Simulation summary

Task: estimate the PET-OMat-S (machine-learned potential) result for YMnFeSi₂ (space group F222) (F222 order).
Answer: G_VRH 63.79 GPa, E_VRH 164.3 GPa, ω_max(Γ) of the simulation cell 397.4 cm-1, energy per atom referenced to the I-4m2 atomic arrangement 5.045 meV per atom, ν_H 0.288 and polycrystalline longitudinal sound velocity 6.212 km/s